First-principles data

Calculations on monoclinic Sr2CuPtO6 (space group P21/c) with r2SCAN+U yield a formation enthalpy of -1.7 eV per atom. With r2SCAN, we obtain for Ti3Zn4Al2 (space group C2/m) (remark: metallic, and in good metals electrons carry most of the heat) a bulk modulus divided by modulus of rigidity of 1.35, a longitudinal wave speed c_L of 6.51 km/s, a transverse sound velocity of 3.97 km/s, an average sound velocity of 4.39 km/s, a Θ_D of 527 K and a minimum lattice thermal conductivity of 1.3 W/m·K.